Compound & Space group & Functional & Remark & Highest Γ-point phonon frequency [cm-1] \\
\hline
K2ZnGeCl6 & R3 & DFT-r2SCAN & without LO-TO splitting & 347 \\
RbKAuAs & Amm2, No. 38 & DFT-PBEsol & without LO-TO splitting & 212 \\